DFT results

When Ta₂TiCo₉ intermetallic (P3̄m1, No. 164) (uniaxial strain ε = +2.4% along [0001]) is calculated with WC, the computed band gap Eg is 0.00 eV.

We ran PBEsol on CeMg (Pm-3m) (remark: doubtful) and found that its average DOS within approximately ±0.2 eV of the Fermi level is 3.859 states/eV per atom.

We ran r2SCAN on AgZn₃ intermetallic (P6̄m2, No. 187) (remark: doubtful) and found that its average DOS within approximately ±0.2 eV of the Fermi level is 0.198 states/eV per atom and its Fermi-surface average of vF is 12.45 10⁵ m/s.

When Ba₄RuCoO₈ (barium ruthenium cobalt oxide) (Cmmm, No. 65) is calculated with PBE+U, the highest spin moment of any atom is 3.030 Bohr magnetons.